| Formula | Symmetry | Case | Functional | Surface energy [J/m2] |
|---|---|---|---|---|
| smirnite (Bi2O5Te) | - | (100) facet | r²SCAN | 0.17 |
| AlRbI3 | P21/c, monoclinic | (012) facet | r2SCAN+rVV10 | 0.17 |
| Ir3Ru3Ce2B4 | P2/m, monoclinic | (201) facet | r²SCAN | 2.49 |
| Au2NaSi | Pnma, orthorhombic | (201) facet | r²SCAN | 0.59 |